Calculated properties

rev-vdW-DF2//r2SCAN+rVV10 run on hydroxylated monoclinic HfO2(-111) with 2.3 terminal and 2.3 bridging OH/nm², reaction O-H* + CoCp2 → O-Co(C5H5)* + CpH (first ligand exchange), 1.31 nm² cell (remark: r2SCAN+rVV10 missed its lab check on barriers; a higher saddle may lie on the way; a spin crossing wasn't calculated; the barrier may be largely the molecule's release from another site) finished: transition-state energy relative to the adsorbed state = 1.23 eV, TS energy vs. separated reactants = 0.42 eV, backward barrier from the adsorbed products = 0.32 eV, effective energy barrier including the desorption step (largest climb from any state to any later state) = 1.53 eV
r2SCAN+rVV10 run on α-cristobalite SiO2(101) with 4.9 Q3 silanols (single Si-OH) per nm², reaction O-Fe(iPr-amd)* + H2S → O-Fe(SH)* + HiPr-amd (co-reactant's ligand exchange; following O-H* + Fe(iPr-amd)2 → O-Fe(iPr-amd)* + HiPr-amd; the grafted Fe is bonded to one O and one OH of the surface; iPr-amd = N,N'-diisopropylacetamidinato), 1.63 nm² cell (remark: this method missed its lab check on barriers) finished: transition-state energy relative to the adsorbed state = 0.24 eV, TS energy vs. separated reactants = -0.41 eV, backward barrier from the adsorbed products = 1.20 eV, effective energy barrier including the desorption step (largest climb from any state to any later state) = 1.88 eV
HSE06-D3(BJ)//r2SCAN+rVV10 run on H/Si(100)-(2×1) with one H at each end of every dimer, reaction Si-H* + InCp → Si-In* + CpH (ligand exchange on a hydrogen-ended surface), 1.18 nm² cell (remark: not checked against measurements) finished: transition-state energy above the adsorbed reactants = 1.05 eV, energy of the transition state with respect to the infinitely separated reactants = 0.62 eV, backward activation energy from the adsorbed product complex = 0.67 eV, overall Ea (max. rise from any state to a later state, incl. desorption) = 1.05 eV
HSE06-D3(BJ)//r2SCAN+rVV10 run on Si0.5Ge0.5(100), with OH on each dimer's Si and H on its Ge, on alternate sides of the row, etch step (*GeH)(*Si)2Si(OH) + HF(g) + HF(g) → (*GeH)(*Si)SiF(OH) + *SiH + HF(g) (HF breaking the Si-Si back bond, with a second HF as the proton's relay), at the Si that starts bonded to O at 1.66, Si at 2.35, Si at 2.36 and Ge at 2.47 Å, whose 2.35 Å bond breaks, 1.22 nm² cell (remark: r2SCAN+rVV10 missed its lab check on barriers; one random arrangement of the alloy) finished: intrinsic activation barrier (referenced to the adsorbed reactants) = 1.67 eV, ETS (relative to separated reactants) = 0.36 eV, backward barrier from the surface-bound products = 1.30 eV
rev-vdW-DF2//r2SCAN+rVV10 run on (100) face of β-ZrF4, ligand transfer F* + SiCl3(CH3) → Cl* + SiFCl2(CH3), which hands Cl to a top Zr atom (originally bonded to 6 F), 1.54 nm² cell (remark: r2SCAN+rVV10 missed its lab check on barriers) finished: ΔE‡ relative to the adsorbed state = 0.82 eV, ETS relative to the separated reactants = 0.32 eV, backward barrier from the adsorbed product state = 0.80 eV, overall activation barrier including product desorption (maximum energy increase from any state to a subsequent one) = 0.82 eV
r2SCAN+rVV10 run on β-Si3N4(0001) with mixed NH2 (6.0 per nm²) and NH (6.0 per nm²) termination, reaction N-Zr(NEtMe)3* + NH3 → N-Zr(NH2)(NEtMe)2* + HNEtMe (co-reactant's ligand exchange; following N-H* + Zr(NEtMe)4 → N-Zr(NEtMe)3* + HNEtMe; the grafted Zr is bonded to one NH and one NH2 of the surface), 1.50 nm² cell (remark: this method missed its lab check on barriers) finished: transition-state energy relative to the adsorbed state = 0.93 eV, TS energy vs. separated reactants = 0.24 eV, backward barrier from the adsorbed products = 0.27 eV
HSE06-D3(BJ)//r2SCAN+rVV10 with a ωB97M-V cluster correction run on Ge(100)-(2×1), with one OH and one H on each dimer, and every OH on the same side of the row, etch step (*Ge)2(*GeH)Ge(OH) + HBr(g) → (*Ge)2(*GeH)GeBr + H2O(g) (HBr replacing OH), at the Ge that starts bonded to O at 1.80, Ge at 2.44, Ge at 2.45 and Ge at 2.52 Å, whose 1.80 Å bond breaks, 1.28 nm² cell (remark: r2SCAN+rVV10 missed its lab check on barriers; a higher saddle may lie on the way; a proton is already shared or passed in the adsorbed state; the saddle covers only a later part of the step) finished: intrinsic activation barrier (referenced to the adsorbed reactants) = 0.24 eV
HSE06-D3(BJ)//r2SCAN+rVV10 run on bare AlN(10-10), etch step (*F)(*NH)AlF2 → the surface without it + AlF3(g) (AlF3 leaving; once the site has reacted with 3 HF), 0.93 nm² cell (remark: not checked against measurements; a higher saddle may lie on the way; it's only for a move to another site; the saddle may be that of another motion) finished: barrier from an intermediate, ΔEa = 0.20 eV, backward barrier from the surface-bound products = 0.22 eV, overall Ea (max. rise from any state to a later one, incl. desorption) = 4.11 eV